Computed values

surface reaction Si3H8* → SiH3SiH2SiH2* + H* on NiSi (111), Ni/Si-terminated, carrying 1.9 Cp per nm² beforehand, 1.54 nm² cell by r2SCAN+rVV10//rev-vdW-DF2 (remark: the same calculation in rev-vdW-DF2 missed its lab check on clean surfaces' barriers; getting through the layer probably has a higher barrier; the clean surface's cell may differ in width; the top lies below the separated reactants or products) -> difference in gas-referenced transition-state energy between the covered and clean surfaces (covered − clean) 0.23 eV
cleavage of the W–O bond by H3PO4 in water for the WO2(OH)-OWO2OH cluster model of WO3, 2 further explicit waters, etchant at 1 mol/L, an alternative to the lowest path found, a path on which the metal first binds the new group by PBE0-D3(BJ)/SMD//B3LYP-D4 (remark: this method missed its lab check; rough, as a constrained structure stands in for a saddle; the metal has fewer neighbors than in many solids, so may react far more easily than its film; the metal may hold too few waters; ωB97M-V's barriers on metals are below measured ones; forms with a further bridge, which can be much lower, were left out) -> Gibbs free energy barrier at 25 °C (largest rise from the reactants or any preceding minimum) 30.3 kJ mol⁻¹
hexagonal MoP (No. 187), unsupported 1.13-nm-thick nanosheet with (11-20) faces, made, 7 atomic layers, with 5.6 F atoms/nm² adsorbed in an ordered layer on the top face, 300 K, current along [0001] by RPBE on rescaled r2SCAN geometries (remark: not checked against measurements; functionals differ widely on its moments; for the clean film: very sensitive to the Fermi level) -> ballistic conductance relative to the clean film along the same crystal direction 1.35
amorphous mixed oxide of indium, gallium and zinc in the atomic proportions 1:1:2, In atom (bonded to 5 O; 3.07 Å from the defect) at an O vacancy with one H 2.1 Å away (charge -1; as H on metal; the missing O was bonded to 2 Ga and 1 Zn; the metals nearest to the vacant site are Ga at 1.4 Å, Ga at 1.4 Å, Zn at 2.1 Å, In at 3.1 Å and Zn at 3.1 Å) by LAK on r2SCAN geometries (remark: such values missed their lab check, which had only other elements; a learned potential made the glass; metals trap two of the electrons, and in HSE06 such forms are almost never as stable as charge +1) -> QCC C_Q for In-115 -318 MHz
antiferrodistortive SrTiO3, Re at the Ti position, charge 0, spin 3/2, about C4h symmetry by PBEsol on HSE06 geometries (remark: some of the distortion may be the host's own) -> N↑ − N↓ summed over all O atoms 0.70 electrons, N↑ − N↓ summed over all Re atoms 1.47 electrons, N↑ − N↓ summed over all Sr atoms 0.04 electrons, N↑ − N↓ summed over all Ti atoms 0.79 electrons
rhombohedral Bi3SbTe6 (No. 166), O at the Te position, an ordered alloy, on the 6c site with 3 Bi neighbours at a mean 3.07 Å by DFT-HSE06 -> r_min(O–Bi), charge state q = 0 2.30 angstrom, off-center displacement of O (charge state 0) 1.25 angstrom
the second intermediate in the aqueous cleavage of the Si-O bond of Si(NH2)2(OH)-OSiH3 (a cluster model of silicon oxynitride) by HF2⁻ with NH4⁺, 3 further explicit waters, etchant at 1 mol/L, its parts already together, associative path; at this point: adduct by ωB97M-V/SMD//B3LYP-D4 -> Wiberg bond index of the Si–O bond to the leaving group 0.70, IAO atomic charge at the Si centre 1.90 e, intrinsic atomic orbital (IAO) charge of the departing oxygen -1.02 e, new-bond Si–F Wiberg index 0.57
cubic Y2O3 (No. 206), pair made of Al at the Y position and Si at the Y position, charge +1, C1 symmetry by RPBE at r2SCAN's lattice -> interatomic distance d_Si–O from the defect Si, averaged over 4 adjacent O atoms 1.694 angstrom, interatomic distance d_Al–O from the defect Al, averaged over 2 adjacent O atoms 1.861 angstrom
β-Ga2O3 (C2/m), Li on Ga's site next to Zr on Ga's site, charge 0, spin 1/2, on the Ga site with 4 O at a mean 1.84 Å and the Ga site with 6 O at a mean 2.00 Å, about C1 symmetry, nucleus: Ga with 6 O at 1.92 to 2.07 Å, 2.0 Å from the atom with the most spin by DFT-HSE06 (remark: the isotropic part lacks core polarization) -> gallium-69 contact hyperfine constant -57.6 MHz, Ga-69 dipolar hyperfine constant A_dip (A∥ = A_iso + 2A_dip) -0.44 MHz
clean Pt(111), surface Pt atom (bonded to 9 Pt, and to Cl of the adsorbate; level with the adsorbate-free surface's top heavy atom; one of 3 alike) beside reacted HCl (split into Cl (on Pt) and H (on Pt)), coverage 0.94 per nm² by PBEsol ΔSCF on r2SCAN+rVV10 geometries (remark: other products may be lower) -> Pt 4f7/2 BE (vs. EF, one-point calibration to experiment) 70.95 eV, Pt 4f7/2 core-level shift with respect to the substrate line -0.11 eV
splitting of surface-bound CH3OH into surface-bound CH2OH and one hydrogen adatom on ruthenium (0001) precovered with methylcyclopentadienyl at an areal density of 1.9 nm⁻², 1.59 nm² cell by r2SCAN+rVV10//rev-vdW-DF2 (remark: not checked against measurements) -> ΔE_rxn (species adsorbed separately) -0.46 eV
hexagonal VN (No. 187), one excess Ag atom, having taken the site of one V, which it pushed off by DFT-r2SCAN -> Bader charge on Ag 0.35 e, atomic magnetic moment of silver 0 Bohr magnetons, trace of the relaxation volume tensor 24.6 Å3, shortest Ag-N interatomic distance 1.98 angstrom, shortest Ag-V interatomic distance 2.18 angstrom
CH3OH on Br-precovered Mo(321) (6.3 Br/nm²), 1.11 nm² cell by r2SCAN+rVV10//rev-vdW-DF2 (remark: the same calculation in rev-vdW-DF2 missed its lab check on clean surfaces) -> adsorption energy E_ads (negative = bound) -0.95 eV, E_ads − E_ads(clean surface), positive if weaker 0.25 eV
the reaction Ti(C6H6)* → Ti* + C6H6* on Si/Ti-terminated Ti5Si3(0001) by harmonic transition-state theory on rev-vdW-DF2 (remark: this method missed its lab check on barriers; the program warned about an electronic state) -> log10 of the rate constant of the forward reaction in s⁻¹ at 200 °C 3.0, log10 of the rate constant of the forward reaction in s⁻¹ at 300 °C 4.7, log10 of the rate constant of the forward reaction in s⁻¹ at 400 °C 5.9, log₁₀(k_−1/s⁻¹), reverse step, per site with θ = 1 for each reacting adsorbate, T = 300 °C 8.2
amorphous SiOCN with 11 at.% H (Si40O40N18C10H14 model), reaction Si-O + H2S → Si-SH + H-O of one molecule with one Si-O bond, at one 1.61 Å bond picked as typical, with the attacked Si bonded to 2 O, 1 N and 1 C, and the leaving O to 2 Si at an angle of 152° to the bond by rev-vdW-DF2 on r2SCAN+rVV10 geometries (remark: the same calculation in r2SCAN+rVV10 missed its lab check on reaction energies; the glass is a bond-switching model; the attacked bond doesn't fully break) -> overall reaction energy from the free gas molecule and guest-free glass to the product (negative if downhill) 1.90 eV
MgO, Zr at the Mg position, charge +2 by PBEsol (partly with r2SCAN force constants) + T-matrix (remark: not checked against measurements; the defect's scattering is probably a little low; a charged defect's resonance can depend on the cell's size) -> lowest phonon resonance frequency (sharp or broad resonance) in the scattering phase shifts 5.3 THz